## Ga2K2O7Sb2 [P-3m1, No. 164]
HSE06 results
theoretical minimum direct energy gap: 4.69 eV

## C4La2Ru [Ibam, No. 72]
r²SCAN results
shear modulus G: 46 GPa
elastic modulus: 124 GPa